Calculated properties

orthorhombic MnFe5CoNi intermetallic in Immm, orthorhombic, H_i⁰, 32-site supercell, all Δμ = 0 relative to the elemental phases
functional: DFT (PBEsol)
energy of formation: 0.1 eV

rhombohedral As4P3SY8 in R-3m, rhombohedral, As_P⁰, 32-site supercell, all Δμ = 0 relative to the elemental phases
functional: DFT (r2SCAN)
energy of formation: 0.1 eV

Cs3ClBr2 in P-3m1, neutral Br-on-Cl antisite, 24-atom cell, from the pure elements
functional: r²SCAN+D3(BJ)
energy of formation: 0.3 eV

tetragonal ordered Hf0.5Ti0.5CoCuAl in P-4m2, tetragonal, Al_Cu⁰, 32-site supercell, all Δμ = 0 relative to the elemental phases
functional: DFT (PBEsol)
energy of formation: -0.1 eV

CaPd2Ga3 in P6/mmm, neutral Ca interstitial, 36-atom cell, from the pure elements
functional: hybrid DFT (HSE06)
remark: doubtful: it includes the strain energy of another functional's geometry
energy of formation: 2.0 eV

tetragonal VRuCoGa intermetallic in P4mm, tetragonal, neutral vanadium antisite on the Ru site, 32-site supercell, all Δμ = 0 relative to the elemental phases
functional: PET-OMat-S (machine-learned potential)
energy of formation: 0.5 eV

orthorhombic C2Hf3N3Ti2 in Imm2, orthorhombic, V_Hf⁰ (site 3 of 3), 50-site supercell, all Δμ = 0 relative to the elemental phases
functional: optB88-vdW
remark: doubtful: it includes the strain energy of another functional's geometry
energy of formation: 4.5 eV

rhombohedral ordered Mg0.8Cd0.2Te in R3m, rhombohedral, V_Te⁰ (site 3 of 5), 30-site supercell, all Δμ = 0 relative to the elemental phases
functional: r²SCAN+D3(BJ)
remark: doubtful: it includes the strain energy of another functional's geometry
energy of formation: 4.3 eV

triclinic ordered Cd0.2Hg0.2Zn0.6Te in P1, triclinic, V_Zn⁰ (site 1 of 3), 30-site supercell, all Δμ = 0 relative to the elemental phases
functional: DFT (PBEsol)
remark: doubtful
energy of formation: 1.9 eV

MgCu3Zn9 in P-1, neutral Mg-on-Zn antisite (14-fold site), 26-atom cell, from the pure elements
functional: vdW-DF-C09
remark: doubtful: it includes the strain energy of another functional's geometry
energy of formation: -0.1 eV

tetragonal La2AgCu4Ge3 (lanthanum silver copper germanide) in P-4m2, tetragonal, Ge_Cu⁰ (site 2 of 3), 30-site supercell, all Δμ = 0 relative to the elemental phases
functional: hybrid DFT (HSE06)
remark: doubtful: it includes the strain energy of another functional's geometry
energy of formation: 0.7 eV

TlSe-type InGaSe2 in I4/mcm, neutral Ga vacancy, 32-atom cell, from the pure elements
functional: DFT (PBEsol)
energy of formation: 2.8 eV

monoclinic ordered AlP0.25As0.75 in Pm, monoclinic, V_As⁰ (site 3 of 3), 32-site supercell, all Δμ = 0 relative to the elemental phases
functional: PBEsol+D3(BJ)
remark: doubtful: it includes the strain energy of another functional's geometry
energy of formation: 4.1 eV

orthorhombic CHf6N7Zr2 in Pmmm, orthorhombic, V_Zr⁰ (next to 2 C and 4 N), 32-site supercell, all Δμ = 0 relative to the elemental phases
functional: AM05
remark: doubtful: it includes the strain energy of another functional's geometry
energy of formation: 4.4 eV

Mo2S3Te in P-3m1, neutral Te vacancy, 36-atom cell, from the pure elements
functional: HSE06+D3(BJ)
remark: doubtful: it includes the strain energy of another functional's geometry
energy of formation: 2.4 eV

tugtupite (AlBeClNa4O12Si4), Si_i⁰, 46-site supercell, all Δμ = 0 relative to the elemental phases
functional: DFT (PBEsol)
energy of formation: 4.3 eV

hexagonal ordered MoAs0.5P0.5 in P-6m2, hexagonal, V_P⁰, 36-site supercell, all Δμ = 0 relative to the elemental phases
functional: DFT (r2SCAN)
energy of formation: 3.8 eV

orthorhombic AlAs2B2P in Imm2, orthorhombic, P_As⁰, 30-site supercell, all Δμ = 0 relative to the elemental phases
functional: hybrid DFT (HSE06)
remark: doubtful: it includes the strain energy of another functional's geometry
energy of formation: -0.3 eV

TiNb3C2N2 in R3m, neutral Ti vacancy, 32-atom cell, from the pure elements
functional: hybrid DFT (HSE06)
remark: doubtful: it includes the strain energy of another functional's geometry
energy of formation: 5.2 eV

trigonal Bi5SbTe9 in P3m1, trigonal, V_Bi⁰ (site 1 of 5), 45-site supercell, all Δμ = 0 relative to the elemental phases
functional: PBEsol+D3(BJ)
remark: doubtful: it includes the strain energy of another functional's geometry
energy of formation: 3.1 eV

NiNbO4 in I41md, neutral O vacancy (next to 1 Nb and 2 Ni), 36-atom cell, from the pure elements
functional: SOGGA11
remark: doubtful: it includes the strain energy of another functional's geometry
energy of formation: 0.7 eV

tetragonal SrRuAgP (strontium ruthenium silver phosphide) in P4/nmm, tetragonal, V_Sr⁰, 32-site supercell, all Δμ = 0 relative to the elemental phases
functional: PET-OMAD-S (machine-learned potential)
energy of formation: 2.6 eV

RbBrCl2 in P63/mmc, neutral Br vacancy, 32-atom cell, from the pure elements
functional: DFT (PBEsol)
energy of formation: 1.7 eV

AsSiTe2Ti2, V_Si⁰ in a sheet, 24-site supercell, all Δμ = 0 relative to the elemental phases
functional: PET-OMAD-S (machine-learned potential)
energy of formation: 0.9 eV